First-principles data

| compound | space group | case | expt. | theory | remark | result |
|---|---|---|---|---|---|---|
| niobium molybdenum oxide (Nb2MoO8) | P1 | - | - | G0W0 from r²SCAN (with r²SCAN's spin-orbit coupling added) | - | calculated G0W0+SOC direct band gap 4.13 eV; calculated ΔEg (direct minus fundamental, SOC-corrected G0W0) 0.47 eV |
| Hf-Nb compound HfNb3 | Immm | (015) surface plane | - | r²SCAN | - | surface energy per unit area 2.14 J/m^2 |
| AgTeO3 | P21/m | - | - | r²SCAN+rVV10 | - | formation energy from the elements -0.85 eV/atom |
| holmium rhodium silicide (HoRh2Si2) | I4/mmm | (001) surface plane | - | r²SCAN | - | E_ads(H) from r2SCAN -0.33 eV; energy of adsorption of CO (r²SCAN meta-GGA) -2.158 eV; E_ads(H) − E_ads(CO) (r²SCAN) 1.83 eV |
| scandium germanide (Sc3Ge2) | P4/mbm | (111) surface plane | - | r²SCAN | - | work function 3.98 eV |
| bismuth indium niobium oxide (Bi2InNbO7) | Pmna | - | Bi2InNbO7 (Fd-3m): optical gap = 2.7 eV (powder, diffuse reflectance) | HSE06 | - | calculated smallest direct gap 3.08 eV; volumetric mass density 8.01 g cm⁻³ |
| Mg2Al2Po5 | P-3m1 | - | - | r²SCAN | - | mean atomic volume 33.4 Å^3/atom |
| tau-manganese aluminum | - | - | - | r²SCAN | - | Wulff shape elongation 1.03; flatness of the equilibrium crystal habit 1; Wulff-shape surface energy Σγ_hkl A_hkl/ΣA_hkl 1.68 J/m^2; E_form (5 nm NP) -0.135 eV/atom; sphericity of the equilibrium crystal shape 0.92 |
| CuGeAsS | Cc | (11-1) surface plane | - | r²SCAN | may be polar | surface energy per unit area 0.56 J/m^2 |
| tantalum rhodium hydride (Ta2RhH2) | I4/mmm | - | - | r²SCAN | - | volumetric mass density 14.34 g cm⁻³; formation energy with respect to competing phases -4 meV/atom; atomisation energy per atom 5.53 eV/atom; DOS at the Fermi level 0.27 per eV per atom |
| technetium iron germanide (Tc4FeGe3) | P-31m | - | - | r²SCAN | - | maximum magnetic moment on an individual atom 2.55 μ_B; magnetization 0.00 T; absolute value of the spin polarization at EF 0.00 %; energy advantage of parallel spin alignment over the best alternative arrangement -124 meV per magnetic atom |
| Cu3GeTe4 | I-42m | - | - | r²SCAN+rVV10 | - | volumetric mass density 6.23 g cm⁻³; formation energy with respect to competing phases -9 meV/atom; atomisation energy per atom 3.43 eV/atom; DOS at the Fermi level 0.41 per eV per atom |
| Ag2MgSiS4 | I-42m | - | - | HSE06+D3 | - | calculated smallest direct gap 2.85 eV; volumetric mass density 3.94 g cm⁻³; formation energy with respect to competing phases 42 meV/atom |
| Ba4Ge2Te5Se3 | P1 | (10-1) surface plane | - | r²SCAN+rVV10 | - | surface energy per unit area 0.37 J/m^2 |
| calcium iron oxide (Ca2FeO4) | Cmce | - | - | r²SCAN+U | - | mean atomic volume 11.9 Å^3/atom |
| Zr-V-Fe compound Zr3VFe8 | R3m | - | - | r²SCAN | - | mean E_vac for a set of vacancies 2.27 eV |
| LaO(O2) | Cmcm | - | - | r²SCAN | the magnetic order is undecided | magnetization M 0.00 μ_B/atom |
| beryllium molybdenum oxide (Be35MoO36) | P3m1 | - | - | r²SCAN | - | volumetric mass density 3.21 g cm⁻³; atomisation energy per atom 6.19 eV/atom |
| Sr-In compound SrIn4 | I4/mmm | - | - | r²SCAN+rVV10 | - | {001} Wulff area fraction 2.1 % |
| copper indium hafnium oxide (Cu16In7HfO32) | C2 | - | - | r²SCAN+U | the magnetic order is undecided | magnetization M 0.16 μ_B/atom |
| Cu2SiTe3 | Cc | - | - | the study of doping limits (r²SCAN, against HSE06's band edges) | - | n-type doping limit below the CBM 0.51 eV; p-type Fermi-level pinning energy above the valence-band maximum -0.70 eV |
| Sc-Mn-Al compound ScMn4Al8 | I4/mmm | - | - | r²SCAN | - | magnetization M 0.00 μ_B/atom |
| InNbTeO5(TeO3) | Pca21 | - | - | r²SCAN | - | calculated bandgap energy 3.03 eV |
| BaGeS3 | P21/c | - | - | r²SCAN+rVV10 | - | magnetization M 0.00 μ_B/atom |